{"formula": "titanium monosilicide", "sg": "Pnma, no. 62", "case": "point defect I(i), alternative low-energy site, I kicks out a host Si atom and occupies its site, coordinated by 7 Ti and 4 Si, 0.10 Å from the nearest ideal Si position, with host Si displaced off-lattice", "xc": "r²SCAN", "shortest I-Ti interatomic distance [Å]": 2.63, "shortest I-Si interatomic distance [Å]": 2.71}